Calculated properties

Compound; Space group; Case; expt.; Method; Remark; Result
C40 TaGe2; P6422; -; -; DFT-PBEsol; without LO-TO splitting; highest Γ-point phonon frequency 252 cm^-1
3R-Ta2CS2; No. 166; -; -; DFT-r2SCAN; doubtful: it includes the strain energy of another functional's geometry; formation energy per atom -1.09 eV/atom
TiPtS2Se2; No. 156; -; -; rVV10; -; volume 21.2 Å³/atom
RbNa2As; No. 166; -; -; DFT-HSE06; -; "unit-cell edge length a 5.028 Å; density 2.731 g/cc; mean NN distance 3.103 Å"
Li2HgSiSSe3; Cm; -; -; DFT-HSE06; -; volume 23.1 Å³/atom
InSiTe3; No. 162; +0.8% (0001) biaxial strain; -; HSE06+D3; -; "unit-cell edge length a 7.106 Å; unit-cell parameter c 7.254 Å; density 5.504 g/cc; mean NN distance 2.567 Å; shortest center-to-vertex distance in the Te coordination polyhedron 2.508 Å; longest Te bond length in the first coordination shell 2.508 Å"
LiInO2; No. 122; -; -; r2SCAN+D3(BJ); -; volume 12.6 Å³/atom
Ca2Ir2AlSi; P4mm; -; -; WC; -; formation energy per atom -0.72 eV/atom
CsK2Br3; No. 164; -; -; DD-RSH-CAM; -; theoretical band gap 7.50 eV
Cr3Si-type Mo3Al; -; -; a = 4.95 Å (A15), density 8.2 g/cm³; DFT-r2SCAN; -; "unit-cell edge length a 4.945 Å; density 8.645 g/cc; mean NN distance 2.546 Å"
Zr4PtAg; No. 123; -; -; DFT-PBEsol; -; "bulk resistivity × MFP, basal plane 14.09 10⁻¹⁶ Ω m²; c-axis resistivity–mean free path product 26.43 10⁻¹⁶ Ω m²; Voigt-Reuss-Hill Poisson ratio ν_VRH 0.323; polycrystalline longitudinal elastic wave velocity vl 4.653 km s⁻¹; polycrystalline transverse sound velocity 2.377 km s⁻¹; ΘD (elastic) 291.9 K"
Rb2LiIrI6; No. 164; -; -; DFT-r2SCAN; -; "density 4.773 g/cc; mean NN distance 2.951 Å; unit-cell edge length a 8.009 Å; unit-cell parameter c 7.088 Å; average distance d_avg from I to the 2 nearest atoms 2.826 Å"
CaInCrF6; No. 149; -; -; DFT-PBEsol; -; ΘD (elastic) 221.6 K
ordered InAs0.5P0.25Sb0.25; No. 82; -; -; DFT-r2SCAN; -; formation energy per atom -0.33 eV/atom
LuInGa; No. 187; -; -; BEEF-vdW; -; "density of states within about 0.2 eV of the Fermi energy 0.446 states/eV per atom; mean carrier speed at the Fermi energy 5.969 10⁵ m/s"
Li2AgPO4; No. 121; -; -; PET-MAD-S 1.6 (machine-learned potential); without LO-TO splitting; highest Γ-point phonon frequency 968 cm^-1
MnVFe10; C2/m; -; -; DFT-PBEsol; doubtful; "average distance d_avg from Mn to the 8 nearest atoms 2.424 Å; average distance d_avg from V to the 8 nearest atoms 2.428 Å"
In3P2As; No. 44; -; -; DFT-r2SCAN; -; "density 5.004 g/cc; mean NN distance 2.570 Å; unit-cell edge length a 4.224 Å; lattice constant b 12.67 Å; unit-cell parameter c 5.969 Å; average of the 4 shortest interatomic distances from the In site 2.586 Å"
ordered Pb2CdSe1.5S1.5; No. 5; -; -; DFT (LDA); doubtful: the gap is so narrow that the bands may be inverted; harmonic mean of the directional hole effective masses 0.231 m₀
NbZrAg; No. 107; constrained to the HfZrAg lattice; -; DFT-r2SCAN; -; "density of states within about 0.2 eV of the Fermi energy 1.445 states/eV per atom; mean carrier speed at the Fermi energy 2.459 10⁵ m/s; direction-averaged Drude plasma frequency 4.019 eV; ab-plane unscreened plasma frequency 4.140 eV; c-axis Drude plasma frequency 3.765 eV; direction-averaged ρλ 9.318 10⁻¹⁶ Ω m²"
ordered Cs0.5Rb0.5LiZnS2; No. 5; -; -; DFT-HSE06; -; CBM effective mass 0.29 m₀
MgAt2; No. 137; -; -; DFT (LDA); -; formation energy per atom -0.93 eV/atom
Ba2LiMgAu4Zn4; No. 12; -; -; DFT-PBEsol; -; ΘD (elastic) 186.7 K
ordered Zn0.2Cd0.8S0.4Te0.6; No. 160; -; -; DFT-HSE06; -; theoretical minimum direct energy gap 0.950 eV
Sc3Se2S2; No. 12; -; -; DFT-PBEsol; -; volume 20.4 Å³/atom
Sr2PtPd3; R-3m; -; -; MACE-MPA-0 (machine-learned potential); -; formation energy per atom -0.71 eV/atom
LaYCoNiSe6; No. 146; -; -; DFT (LDA); -; formation energy per atom -1.01 eV/atom
AgLaZnIn2; No. 119; -; -; PET-MAD-S 1.6 (machine-learned potential); -; formation energy per atom -0.40 eV/atom
Zn5NiO6; No. 12; [100]–[010] shear strain: +1.5%; -; M08-HX; -; max. atomic spin moment ms 1.775 μ_B
LaLuO3; No. 31; -; -; r2SCAN+D3(BJ)-ATM; -; formation energy per atom -3.66 eV/atom
Ga4As2BiP; No. 82; -; -; DFT-r2SCAN; -; volume 24.1 Å³/atom
BaMgO2; P3121; -; -; CAM-B3LYP; -; volume 17.0 Å³/atom